{"formula": "Ag4Cu", "sg": "I4/m", "case": "(110) surface, 13.4 Å film", "xc": "GGA-PBEsol", "work function Φ [eV]": 4.3}
{"formula": "BaMn2Bi2", "sg": "I4/mmm", "case": "(100) surface, 6.8 Å film", "xc": "HSE12", "remark": "not the ground state; doubtful", "work function Φ [eV]": 3.3}
{"formula": "Y6MnSn2", "sg": "P-62m", "case": "(10-10) surface, 14.0 Å film", "xc": "GGA-PBEsol", "work function Φ [eV]": 3.2}
{"formula": "Mn1 Mo1 Sc2", "sg": "P4mm, No. 99", "case": "(110) slab, 6.4 Å film", "xc": "HISS", "work function Φ [eV]": 3.5}
{"formula": "C4 Mo1 Ti3", "sg": "I4/mmm, No. 139", "case": "(100) slab, 6.4 Å film", "xc": "HSE", "work function Φ [eV]": 3.8}
{"formula": "C5 Ti1 Zr4", "sg": "I4/mmm, No. 139", "case": "(110) slab, 9.2 Å film", "xc": "HISS", "work function Φ [eV]": 4.1}
{"formula": "Cu3 Ge2 Sr1", "sg": "C2/m, No. 12", "case": "(100) slab, 21.3 Å film", "xc": "r2SCAN+D3(BJ)+SOC", "work function Φ [eV]": 3.8}
{"formula": "SrLaCo", "sg": "Cmcm", "case": "(001) surface, 5.9 Å film", "xc": "GGA-PBEsol", "work function Φ [eV]": 2.4}
{"formula": "Sr2Ni2As2N", "sg": "C2/m", "case": "(010) surface, 9.9 Å film", "xc": "GGA-PBEsol", "work function Φ [eV]": 3.8}
{"formula": "Nb1 P1 Ta2", "case": "(010)-oriented film, about 14 Å thick (on the ordered crystal's own axes), with Mo for the outermost Nb", "xc": "HSE03", "work function Φ [eV]": 4.7}
{"formula": "Pt1 Si1 Zr1", "sg": "P63mc, No. 186", "case": "(10-10) slab, 7.3 Å film", "xc": "r²SCAN", "work function Φ [eV]": 4.9}
{"formula": "NiF3", "sg": "R-3", "case": "(11-20) surface, 7.2 Å film", "xc": "vdW-DF", "work function Φ [eV]": 8.3}
{"formula": "Ag1 Ba1 Si1", "sg": "P63/mmc, No. 194", "case": "(11-20) slab, 4.4 Å film", "xc": "LDA", "work function Φ [eV]": 2.7}
{"formula": "Mo1 Nb2 Se6", "sg": "C2/m, No. 12", "case": "isolated sheet, 2 layers", "xc": "r²SCAN", "work function Φ [eV]": 5.4}
{"formula": "Ir1 La1 Zn1", "case": "(11-20)-oriented film, about 11 Å thick", "xc": "HSE", "remark": "doubtful: this k-mesh is coarse for a metal", "work function Φ [eV]": 3.3}
{"formula": "Nb2 Si2 Ta1", "sg": "P4/mbm, No. 127", "case": "(100) slab, 10.0 Å film", "xc": "HSE", "work function Φ [eV]": 4.3}
{"formula": "As2 Ca1 Pd1", "sg": "Cmcm, No. 63", "case": "(001) slab, 9.3 Å film", "xc": "GGA-PBEsol", "work function Φ [eV]": 4.1}
{"formula": "Ni5 Ru1", "sg": "Pmmn, No. 59", "case": "(010) slab, 11.2 Å film", "xc": "r2SCAN+rVV10", "work function Φ [eV]": 4.6}
{"formula": "Ge2 Si1 Sn2", "sg": "C2/m, No. 12", "case": "(010) slab, 5.7 Å film", "xc": "r2SCAN+rVV10", "work function Φ [eV]": 4.4}
{"formula": "Ni1 Si2 Sr1", "case": "(11-20)-oriented film, about 10 Å thick (on the ordered crystal's own axes)", "xc": "vdW-DF2", "work function Φ [eV]": 3.2}
{"formula": "Ir2 Si2 Sr1", "case": "(100)-oriented film, about 8 Å thick (on the ordered crystal's own axes), with Co for the outermost Ir", "xc": "GGA-PBEsol", "work function Φ [eV]": 3.7}
{"formula": "Ni1 Rh8", "sg": "I4/mmm, No. 139", "case": "(110) slab, 5.6 Å film", "xc": "GGA-PBEsol", "work function Φ [eV]": 5.1}
{"formula": "Pt4 Rh1", "sg": "I4/m, No. 87", "case": "(110) slab, 4.4 Å film", "xc": "r²SCAN", "work function Φ [eV]": 5.6}
{"formula": "Cu1 Pt1 Zr4", "sg": "P4/mmm, No. 123", "case": "(110) slab, 4.6 Å film", "xc": "r²SCAN", "work function Φ [eV]": 3.8}
{"formula": "MgPd6Ga8", "case": "(10-11) film, about 12 Å thick (on the ordered crystal's own axes), with Al for the outermost Ga", "xc": "LDA", "work function Φ [eV]": 4.5}
{"formula": "Hf2 Sc1 Zr4", "sg": "R-3m, No. 166", "case": "(11-20) slab, 7.9 Å film", "xc": "BEEF-vdW", "work function Φ [eV]": 3.4}
{"formula": "LiMgPtSb", "sg": "F-43m", "case": "(110) surface, 4.6 Å film", "xc": "HSE", "work function Φ [eV]": 3.5}
{"formula": "Sn1 V1", "sg": "P6/mmm, No. 191", "case": "(10-10) slab, 12.5 Å film", "xc": "GGA-PBEsol", "work function Φ [eV]": 4.2}
{"formula": "Rh2 Ta1", "sg": "Pnma, No. 62", "case": "(001) slab, 8.2 Å film", "xc": "r2SCAN+SOC", "work function Φ [eV]": 4.2}
{"formula": "LaRhSn2", "sg": "Cmcm", "case": "(001) surface, 9.2 Å film", "xc": "GGA-PBEsol", "work function Φ [eV]": 4.1}
{"formula": "Cu1 Mg3 Sc4", "sg": "P4/mmm, No. 123", "case": "(110) slab, 11.5 Å film", "xc": "r2SCAN+D3(BJ)", "work function Φ [eV]": 3.5}
{"formula": "MgNi4Ga3", "sg": "R-3m", "case": "(10-10) surface, 3.6 Å film", "xc": "r²SCAN", "work function Φ [eV]": 4.0}